DFT results

rutile TiO2 with 2 Al for Ti and 1 O vacancy in 16 formula units, lowest arrangement found, (101) film clamped to the lattice of SnO2, space group P1, the ideal rutile cell's axes, single domain at 0 K and fixed strain by DFT (LDA) (remark: the same calculation in r2SCAN+rVV10 missed its lab check; the rutile cell can't hold a distortion that may lower it; for one orientation of the dopants; r2SCAN+rVV10 missed a lab check of how strain shifts anatase's soft mode; undoped rutile TiO2 comes out much too soft) -> change in out-of-plane polarization from 0 to 1 MV/cm, for the softer sign of the field 7.60 μC/cm2, ESD (1 MV/cm, field normal to film, softer sense) 3.91 J/cm³
sinoite (disilicon dinitride oxide), V<sub>O</sub> center, charge -2, atom: N with 3 Si at 1.67 to 1.77 Å, 2.8 Å from the defect by DFT-r2SCAN (remark: the vacancy's electrons may be shared out unevenly) -> ground-state Bader charge of N -2.33 e, change in N Bader charge relative to the perfect crystal -0.02 e
Cl-decorated O vacancy near the interface of amorphous Al<sub>2</sub>O<sub>3</sub> on amorphous InGa<sub>3</sub>Zn<sub>2</sub>O<sub>8</sub>, 0.7 Å into the amorphous Al2O3 from interface 1 by DFT-HSE06 (remark: one site in one model; a lower structure may be missing; not checked against measurements) -> ΔE<sub>pass</sub> relative to Cl<sub>2</sub> molecules, E<sub>F</sub> at mid-gap of a-InGa<sub>3</sub>Zn<sub>2</sub>O<sub>8</sub> (negative = exothermic) 0.26 eV, passivation energy relative to HCl less 1/2 H<sub>2</sub>, E<sub>F</sub> at midgap of amorphous InGa<sub>3</sub>Zn<sub>2</sub>O<sub>8</sub> (negative if exothermic) 1.24 eV
homogeneous gas reaction in which WOCl<sub>4</sub> and Al(C<sub>2</sub>H<sub>5</sub>)<sub>3</sub> swap ligands to yield WO(C<sub>2</sub>H<sub>5</sub>)Cl<sub>3</sub> and Al(C<sub>2</sub>H<sub>5</sub>)<sub>2</sub>Cl by ωB97M-V//ωB97X-D3(BJ) -> κ<sub>Eckart</sub> (highest TS, 100 °C) 1, κ<sub>Eckart</sub> (highest TS, 200 °C) 1, κ<sub>Eckart</sub> (highest TS, 300 °C) 1, κ<sub>Eckart</sub> (highest TS, 400 °C) 1
thiophene adsorbed on amorphous SiO2 with 2.1 OSiMe3 and 2.1 OH per nm², coverage 0.69 per nm², intact by HSE06-D3//r2SCAN+rVV10 (remark: not checked against measurements; one small patch, and a learned potential made the glass; the surface is metastable, as it has a lower form) -> E<sub>ad</sub> (negative values indicate attraction to the surface) -0.57 eV
nickeline (nickel arsenide) by r2SCAN with spin–orbit coupling (remark: not checked against measurements; the lattice has imaginary phonons at 295 K in one or more functionals) -> A<sub>FS</sub> (sum of spin-up and spin-down) 35.8 Å⁻², average carrier speed at the Fermi level 7.59 ×10⁵ m/s, electronic density of states at the Fermi energy, N(E<sub>F</sub>) 0.453 states/(eV atom)
adsorbed SF<sub>6</sub> on the Si<sub>0.5</sub>Ge<sub>0.5</sub>(100)-2×1 surface with singly H-terminated dimers (one H per dimer atom), coverage 0.82 per nm², reacted: split into SF4 (unbound) and 2 × F (on Si), 2 S-F bonds opened by r2SCAN+rVV10 (remark: not checked against measurements; one random arrangement of the alloy; other products may be lower) -> reactive chemisorption energy, gas-phase reference (negative = exothermic) -3.61 eV
baddeleyite-type hafnium oxide, Os<sub>Hf</sub> center, net spin 0 μB at charge -2 and 1 μB at charge -3 by HISS (remark: a lower electronic state was found; one charge is never the lowest (negative U); the host also self-traps holes; such values missed their lab check) -> vertical transition energy for radiative hole capture, initial charge state -3 3.55 eV
Au adatom on free-standing O-doped 1H-MoTe<sub>2</sub> monolayer (one upper-face Te replaced by O) by r2SCAN+rVV10 (remark: this method missed its lab check) -> relative energy of the permeation transition state (reference: isolated atom) 0.15 eV, formation energy of the pass-through transition state, referenced to bulk Au 3.97 eV, saddle-point energy for permeation through the sheet, relative to an adatom on the pristine sheet 1.55 eV
BaAg2 [P6/mmm], r2SCAN structure by DFT-r2SCAN -> average carrier speed at the Fermi level 7.67 ×10⁵ m/s
gaseous CF2BrCF2Br⁻, doublet, anion of: 1,2-dibromotetrafluoroethane by ωB97X-D3(BJ) -> shortest C–Br bond length 2.072 Å, length of the longest C–Br bond 2.608 Å, shortest C–F bond length 1.332 Å, length of the longest C–F bond 1.339 Å, C–C distance 1.479 Å
surface-bound CO<sub>2</sub> on aluminum-terminated θ-CuAl<sub>2</sub>(001) by rev-vdW-DF2 (remark: this method missed its lab check on binding energies) -> ΔG<sub>ads</sub> (harmonic approximation, 200 °C, 10 Pa) -0.24 eV, ΔG<sub>ads</sub> (harmonic approximation, 300 °C, 10 Pa) 0.01 eV, ΔG<sub>ads</sub> (harmonic approximation, 400 °C, 10 Pa) 0.26 eV
amorphous phase of Na<sub>2</sub>Si<sub>2</sub>O<sub>5</sub>, reaction Na-O + H2O → Na-OH + H-O of one molecule with one Na-O bond, at one 2.48 Å bond picked for a low transition state, with the attacked Na bonded to 4 O, and the leaving O to 1 Si and 3 Na at angles of 96°, 120° and 121° to the bond, in the product by r2SCAN+rVV10 (remark: a learned potential made the glass; other bonds change too) -> net Bader charge of the sodium atom under attack 0.88 e, Bader charge q(O) of the leaving atom -1.50 e, net atomic charge of the molecule's O from Bader analysis -1.41 e, Bader effective charge of the H atom that undergoes transfer 0.65 e
overlayer of N atoms on the mixed Ni/Si termination of NiSi(010) (axes chosen so that b < a < c), 1.16 nm² cell by harmonic free energies on optB88-vdW//rev-vdW-DF2 (remark: not checked against measurements; rough, and ignores reactions; a lower bound, as no denser layer was counted) -> θ<sub>eq</sub> at 200 °C and 10 Pa N<sub>2</sub> 6.9 per nm², θ<sub>eq</sub> at 300 °C and 10 Pa N<sub>2</sub> 6.9 per nm², θ<sub>eq</sub> at 400 °C and 10 Pa N<sub>2</sub> 6.9 per nm²
clean (0001) surface of ruthenium, C atom (in C11H13Hf; bonded to H, 2 C and Hf, and to Ru of the surface; one of 2 alike) of reacted HfCp2Me2 (split into C11H13Hf (on Ru) and CH3 (on Ru)), coverage 0.99 per nm² by r2SCAN+rVV10 (remark: other products may be lower) -> bond distance R(C–H) 1.13 Å, d<sub>min</sub>(C–C) 1.42 Å, upper end of the C–C bond-length range 1.43 Å, bond distance R(C–Hf) 2.51 Å, distance from adsorbate C to the bonded surface Ru atom 2.45 Å, height h above the top non-H atom of the adsorbate-free slab 2.5 Å
surface reaction CH<sub>3</sub>NH<sub>2</sub>_ads → CH<sub>2</sub>NH<sub>2</sub>_ads + H_ads on C54-type TiSi<sub>2</sub>(131) terminated by both Si and Ti atoms (axis convention a < b < c) by harmonic transition-state theory on optB88-vdW//rev-vdW-DF2 (remark: the same calculation in rev-vdW-DF2 missed its lab check on barriers) -> decadic logarithm of the forward rate coefficient in s⁻¹ at 200 °C 2.4, decadic logarithm of the forward rate coefficient in s⁻¹ at 300 °C 4.0, decadic logarithm of the forward rate coefficient in s⁻¹ at 400 °C 5.1, log10 of the site-normalized backward rate constant in s⁻¹ at unit coverages, 300 °C 7.6, log10 of the reaction probability per gas-surface collision at 300 °C 0.0
neutral aqueous hydrolysis of Sn(OH)<sub>3</sub>–OSn(OH)<sub>3</sub> (a cluster mimicking SnO<sub>2</sub>) at the Sn–O bond, 3 further explicit waters, in pure water, hydrolysis by ωB97M-V/SMD//B3LYP-D4 (remark: this method missed its lab check; includes the metal's uptake of water; the metal may hold too few waters; forms with a further bridge, which can be much lower, were left out) -> Gibbs free energy of the reactant complex relative to the separated reactants at 25 °C -77.9 kJ mol⁻¹, ΔG‡ (Sn–O cleavage, 25 °C, vs. separated reactants) -32.7 kJ mol⁻¹, G(product complex) − G(separated reactants) at 25 °C -36.4 kJ mol⁻¹
single Rh atom on free-standing ML 1H-MoS<sub>2</sub> with an in-plane S divacancy, both vacancies in the top face at adjacent sites, where it lands from above, in a periodic sheet of 79 atoms by HSE06+rVV10 on r2SCAN+rVV10 geometries -> E<sub>HOMO</sub> vs. vacuum level on the side with the atom -6.01 eV, LUMO energy relative to the vacuum level on the atom's side -4.59 eV
Si–Ge oxidation by H<sub>2</sub>O<sub>2</sub>(aq) in SiGe modeled as the SiH<sub>2</sub>(GeH<sub>3</sub>)-GeH<sub>3</sub> cluster, 3 further explicit waters, etchant at 1 mol/L, multistep oxidation by r2SCAN-D4/SMD//B3LYP-D4 (remark: this method missed its lab check; in ωB97M-V/SMD it lies below a neighboring minimum, so is no barrier from that side) -> free energy of TS1 with respect to the isolated reactants at 25 °C (Si–O formation with 2 H transfers) 80.7 kJ mol⁻¹
the gas-phase reaction PH2(OiPr) → PH2(OH) + propene by PBE0-D3(BJ) (remark: not checked against measurements) -> one-step enthalpy of the transition state relative to the reactants at 298 K 232.2 kJ mol⁻¹, activation entropy ΔS‡ at T = 298 K and p = 1 bar for a single step 11 J/(mol K)
the gas-phase reaction Sb(NHMe)3 → Sb(NHMe)2 + NHMe by a collision-limit estimate on CCSD(T)//PBE0-D3(BJ) (remark: not checked against measurements) -> log10 of an upper bound on the high-pressure rate constant in s⁻¹ at 200 °C -9.3, log10 of an upper bound on the high-pressure rate constant in s⁻¹ at 300 °C -4.3, log10 of an upper bound on the high-pressure rate constant in s⁻¹ at 400 °C -0.8
OH/H-terminated Ge(100)-(2×1) (one of each per dimer, all OH on the same side of the dimer row) by HSE06 ΔSCF on r2SCAN+rVV10 geometries (remark: a 3p hole stands in for the 3d one) -> Ge 3d5/2 core-electron binding energy (CEBE) in the slab interior at ~6 Å depth, referred to vacuum and anchored to one measured line 33.95 eV
the gas-phase dissociative electron attachment e⁻ + SnH2(OMe2) → SnH(OMe2) + H⁻ by CCSD(T)//ωB97X-D3(BJ) (remark: not checked against measurements) -> thermochemical threshold at 0 K 2.04 eV
wurtzite Al0.75Sc0.25N with Ca on 2.08% of the cation sites and Hf on 2.08% of the cation sites, stress-free, one quasi-random Al34Sc12HfCaN48 cell, lowest unconstrained path found for polarization reversal in 48 formula units by DFT (LDA) (remark: not checked against measurements) -> ferroelectric switching barrier 73.8 meV per formula unit